Computed values

Within r2SCAN+rVV10//rev-vdW-DF2, the reaction Al(CH3CH(CH2)CH3)2(dmap)* → Al(CH3CH(CH2)CH3)(dmap)* + CH3CH(CH2)CH3* on Al/Cu-terminated η2-CuAl(001) (axes b < c < a) (dmap: 1-dimethylamino-2-propoxide) (remark: the same calculation in rev-vdW-DF2 missed its lab check) is found to have an activation energy from the adsorbed reactant of 0.28 eV and an E_TS − E(gas-phase reactant) of -2.24 eV. Within r2SCAN, an O atom (bonded to 3 Ga and 1 Zn; to 2 Ga and 1 Zn without the defect; 3.85 Å from the defect) at interstitial H (charge -1; as H on metal; nearest metals Ga at 1.5 Å, Zn at 2.4 Å, Ga at 2.5 Å, Ga at 2.9 Å and Ga at 3.3 Å) in amorphous Ga-Zn oxide (Ga:Zn = 2:1) (remark: such values missed their lab check; a learned potential made the glass; usually not the lowest form at this charge) is found to have a ¹⁷O NMR quadrupolar coupling parameter C_Q of 3.18 MHz and a quadrupolar asymmetry parameter η_Q of 0.15. Within r2SCAN-D4//ωB97X-D3(BJ), the gas-phase EI fragmentation pathway Nb(CF3)Cl4 + e⁻ → Nb(CF3)Cl3 + Cl⁺ + 2e⁻ (remark: not checked against measurements) is found to have a 0 K thermochemical limit for the reaction of 16.36 eV. Within CCSD(T)//ωB97X-D3(BJ), the gas-phase dissociative ionization e⁻ + C5Me5H → C10H15 (SMILES [CH2]C1=C(C)C(C)C(C)=C1C) + H⁺ + 2 e⁻ (parent molecule: pentamethylcyclopentadiene) is found to have a 0 K thermochemical limit for the reaction of 17.26 eV. A Ga atom (bonded to 4 O at 1.84 to 1.92 Å) in a-InGaZnO4 (cooling rate 3 K/ps) (no defects, quench #6) was studied in r2SCAN with semicore states (remark: such values missed their lab check; a learned potential made the glass), where its ⁷¹Ga NMR quadrupolar coupling parameter C_Q equals 12.9 MHz. Within DD-r2SCAN, the point defect P_Si in sinoite (Si2N2O) (overall spin moment 0 μB when the defect charge is -1, 1 μB when it is -2) (remark: it has rearranged away from the named sites; one charge is never the lowest (negative U); one vibration describes it poorly; from an extrapolated curve; such barriers missed their lab check, and real ones can be far lower) is found to have a Marcus barrier for electron capture in charge state -1 of 0.25 eV. The O atom (of those within 4 Å) whose 1s level changes most at an O vacancy holding one H (charge -1; with two electrons trapped on metals) in amorphous oxide with a metal composition of In:Ga:Zn = 3:1:2 was studied in LAK ΔSCF on r2SCAN geometries (remark: not checked against measurements; a learned potential made the glass; without the cell's charged background, about 0.2 eV higher per unit of positive charge; most sites may ionize in a larger cell; some sites aren't minima in HSE06; some sites include a lasting rearrangement of the glass; most sites are probably less stable than at charge +1), where its site-averaged O 1s CLS (22 sites, site BE minus mean O BE in the defect-free film) equals -0.41 eV, its XPS binding-energy shift of O 1s from the oxygen average in the defect-free film (lowest value among 22 sites) equals -1.03 eV, its XPS binding-energy shift of O 1s from the oxygen average in the defect-free film (highest value among 22 sites) equals 0.71 eV, its O 1s core-level binding energy shift relative to the O average in the defect-free film, averaged over the 4 sites bonded to 2 In and 1 Ga equals -0.06 eV, its O 1s BE shift vs. the defect-free film's O mean (average of the 3 sites with 2 In, 1 Ga, and 1 Zn nearest neighbors) equals -0.23 eV and its O 1s core-level binding energy shift relative to the O average in the defect-free film, averaged over the 3 sites bonded to 2 In and 1 Zn equals -0.81 eV. Within r2SCAN+rVV10, the reaction Si-H + H2S → Si-SH + H2 of one molecule with one Si-H bond in amorphous Si:H at 10 at.% H concentration (cell composition H12Si108) (mean of representative bonds, n = 3) (remark: barely checked against measurements; a learned potential made the glass; probably about 0.2 eV too low, to judge by coupled cluster on molecules; at some sites it includes the molecule's move from another atom, where it may react more easily) is found to have a reaction barrier measured from the molecule's most stable state beside the bond of 1.40 eV. Within r2SCAN+rVV10, F2 on Si(111) terminated by one Cl atom per surface Si atom (0.87 intact molecules per nm²) (remark: not checked against measurements; at best metastable, as a reacted form is lower in r2SCAN+rVV10) is found to have an adsorption energy E_ads (negative = exothermic) of -0.10 eV. An ordered monolayer of the phosphonic acid C2H7O3P (R-PO(OH)2 → RPO3H* + H*, R = ethyl, H* on a surface anion) on adsorbate-free AlN(10-10) (grafting density 3.24 molecules/nm², 1 per simulation cell) was studied in optB88-vdW on rev-vdW-DF2 geometries (remark: this kind of calculation missed its lab check; such changes were mostly too negative; protons moved, so the layer isn't quite the equation's product), where its ΔWF upon coating (vacuum-level offset, band bending not included) equals 0.70 eV. Within r2SCAN ΔSCF on HSE06 geometries, a Hf atom (bonded to 6 O at 2.05 to 2.39 Å; 2.0 Å from the defect's centre; 6.3 Å into the monoclinic HfO2 from the other interface) at an O vacancy (charge 0; 5.9 Å into the monoclinic HfO2 from the interface) in a stack of (001)-oriented monoclinic HfO2 on amorphous SiO2 (remark: atoms' shifts narrowly missed their lab check; one small model of the interface; the frozen core made Hf's shifts 21% too large in test molecules) is found to have a ΔBE of Hf 4f (reference: mean line inside monoclinic HfO2, defect absent) of -0.49 eV. The band of the bend of OH bonded to Si (mixed with the Si-O stretch of OH bonded to Si; motion of the slab's own bonds; one mode per cell) at the reacting site before the step O-H* + MoO2Cl2 → O-MoO2Cl* + HCl on Si0.5Ge0.5(100) with OH bonded to each dimer's Si and H bonded to its Ge, alternating from side to side along the dimer row (1.2 nm² supercell) was studied in rev-vdW-DF2 (remark: one random arrangement of the alloy), where its harmonic vibrational wavenumber ν̃ equals 858 1/cm. Within RPBE//r2SCAN+rVV10, the reaction NMe2* + H* → HNMe2 (ligand's removal by adsorbed hydrogen; following HNMe2 → NMe2* + H*) on adsorbate-free W(110) (surface cell area 1.13 nm²) (remark: not checked against measurements; its electronic state is in doubt) is found to have a reaction energy ΔE before by-product desorption, products adsorbed of 0.50 eV and an energy needed to release the adsorbed product into the gas phase of 0.54 eV. Within RPBE ΔSCF on r2SCAN+rVV10 geometries, a Si atom (bonded to 3 O and C) of intact adsorbed Si(nPr)(OMe)3 on clean (110) surface of molybdenum (at a coverage of 0.65/nm²) (remark: not checked against measurements; at best metastable, as a reacted form is lower) is found to have a core-level Si 2p3/2 binding-energy shift (relative to Si bonded to 3 O and C in gaseous Si(nPr)(OMe)3, after adding the adsorbate-free surface's work function) of 0.61 eV. Fe/Au(100), single adatom at a close-packed step was studied in transition-state theory on r2SCAN+rVV10 (remark: this method missed its lab check on barriers), where its terrace site-to-site jump frequency per path at 25 °C equals 0.0013 s⁻¹, its terrace site-to-site jump frequency per path at 100 °C equals 1.7 s⁻¹, its terrace site-to-site jump frequency per path at 250 °C equals 6400 s⁻¹ and its terrace site-to-site jump frequency per path at 400 °C equals 610000 s⁻¹. Within r2SCAN, Al diffusion along the Σ7 (21-30)[0001] symmetric tilt grain boundary in hcp Ru (remark: this method missed its lab check) is found to have a migration energy of the Al–vacancy pair on Ru sites along [4-510] of 2.58 eV and an energy barrier for Al interstitial or interstitialcy migration along [0001] of 1.07 eV.